Simulation summary

PBE0-D3(BJ)//ωB97X-D3(BJ) predicts that the gas-phase protolysis Nb(OH)2F3 + H2O → Nb(OH)3F2 + HF (remark: the same calculation in ωB97M-V missed its lab check on activation energies; the saddle lies below the separated products; a lower saddle may exist) has an activation enthalpy at 298 K relative to the separated reactants on the singlet surface of 5.6 kJ mol⁻¹. HSE06-D3(BJ) on r²SCAN+rVV10 geometries predicts that one F atom on an unsupported h-BN monolayer with a 21.8° misorientation tilt boundary of five- and seven-membered rings bearing N–N bonds (final site on arrival from the upper side of the relaxed defect, whose faces are inequivalent) has a total magnetic moment μ$_{tot}$ (spin contribution) of 1 μB. r²SCAN+rVV10 gives the reaction F* + H* → HF(g) (recombinative desorption) at facing atoms of two dimer rows (Ge-F and Sn-H) on otherwise clean Ge(001)-2×1 (2.56 nm² cell) an E$_{ZPE}$(TS) − E$_{ZPE}$(initial state) of -0.08 eV and a zero-point energy correction to the reaction energy to the separated products of 0.02 eV. r2SCAN gives an N vacancy with added F near the interface of Si3N4 on Si(001) (2.1 Å into the amorphous Si3N4 from interface 1) (remark: one site in one model; includes a wider rearrangement of the stack; not checked against measurements) a binding energy of F relative to a free F atom (positive if bound), charge state -1 before and after binding of 6.73 eV. r²SCAN+rVV10//rev-vdW-DF2 predicts that CH$_3$CHNCH$_3$(a) → CH$_3$CNCH$_3$(a) + H(a) on the Al-terminated (100) face of NiAl (remark: the same calculation in rev-vdW-DF2 missed its lab check) has an activation barrier relative to the adsorbed reactant of 0.55 eV and a transition-state level on the energy profile, with the gas-phase reactant as zero of -2.10 eV. HSE06 gives Mg on Hf's site next to S on O's site in monoclinic HfO2 [P21/c] (in its lowest form at each charge) (remark: a charge isn't stable at this strain; not checked against measurements) a change in defect formation energy at -1% strain under uniaxial stress along [100], charge state 0 of 146 meV. HSE06 gives Re at the In position in tetragonal ordered In$_{0.5}$Al$_{0.5}$P [P$\bar{4}$m2] (chemical potentials referenced to the elemental phases) (remark: a hybrid suits this metal reservoir poorly; not checked against measurements) a midgap formation energy of 2.60 eV, a ground-state defect charge for E$_F$ − E$_V$ = E$_g$/2 of 0.00 e, an E$_{form}$ at the VBM (q = +2) of 1.69 eV, an E$_{form}$ at the VBM (q = +1) of 1.82 eV, an E$_{form}$ at the VBM (q = 0) of 2.60 eV and an E$_{form}$ at the VBM (q = -1) of 4.51 eV. r²SCAN ΔSCF on r²SCAN+rVV10 geometries gives an N atom (bonded to 3 F, and to Co of the surface) of intact adsorbed NF3 on bare Co(0001) (coverage 1.19 per nm²) (remark: its lab check passed, but had no case like this; at best metastable, as a reacted form is lower) an E$_B$(N 1s) (E$_F$ = 0, calibrated to one experimental line) of 404.68 eV. HSE06 on r²SCAN geometries gives an O atom (bonded to 1 In and 3 Zn; 3.52 Å from the defect) at interstitial H (charge -1; as a hydroxyl; nearest metals Zn at 2.5 Å, Zn at 2.5 Å, Zn at 2.5 Å, Zn at 2.6 Å and Zn at 3.1 Å) in a-InZnO (In:Zn = 1:5) (remark: such values missed their lab check; a learned potential made the glass; it may ionize in a larger cell; metals trap two of the electrons, and in HSE06 such forms are almost never as stable as charge +1) an oxygen-17 quadrupolar coupling C_Q of 3.18 MHz. r2SCAN gives cleavage fracture on a (10$\bar{1}$0) plane decorated with Sn_Al substitutional defects in hexagonal AlN (aluminum nitride) [P6$_3$mc] (hexagonal wurtzite, tin sheet concentration 1.62 atoms per nm² or 1 for every 4 primitive 2D cells, uncharged cell, split between atomic planes spaced 1.79 Å, each surface exposing both Al and N) a largest local moment μ$_{max}$ for a cleavage gap opened by 0.25 Å without relaxation of 0.20 μB, a largest local moment μ$_{max}$ for a cleavage gap opened by 0.45 Å without relaxation of 0.23 μB, a largest local moment μ$_{max}$ for a cleavage gap opened by 0.65 Å without relaxation of 0.23 μB, a largest local moment μ$_{max}$ for a cleavage gap opened by 0.9 Å without relaxation of 0.22 μB, a largest local moment μ$_{max}$ for a cleavage gap opened by 1.4 Å without relaxation of 0.24 μB and a largest local moment μ$_{max}$ for a cleavage gap opened by 2.2 Å without relaxation of 0.24 μB. r²SCAN on r²SCAN+rVV10 geometries gives a free-standing (001) film of 6 cation layers cut from monoclinic (P21/c) Hf0.5Zr0.5O2 (Hf and Zr in alternate planes, 2×1 cell, bare, doped with 1 Be for Hf and 1 O vacancy per 53 Å² cell, dopants in the middle layers) (remark: not checked against measurements; its sign can depend on which middle layer the dopants took) a Δ(ΔE$_{vac}$) on doping (higher minus lower vacuum-level face of the undoped film) of 0.32 eV. harmonic transition-state theory on optB88-vdW//rev-vdW-DF2 gives the reaction Si2H6* → SiH3SiH2* + H* on Si-terminated CoSi2(111) precovered with 3.4 (EtCp) per nm² (1.49 nm² cell) (remark: the same calculation in rev-vdW-DF2 missed its lab check on clean surfaces' barriers; the layer has a lower arrangement that the search missed; the barrier may be too high, as the path starts above the reactants' lowest state; a lower path may have been missed) a log10 k$_{fwd}$ (s⁻¹) at 200 °C of -15.2, a log10 k$_{fwd}$ (s⁻¹) at 300 °C of -10.6, a log10 k$_{fwd}$ (s⁻¹) at 400 °C of -7.3 and a log10 of the probability of reaction per impinging gas molecule at 300 °C, provided the layer does not block it of -21.5.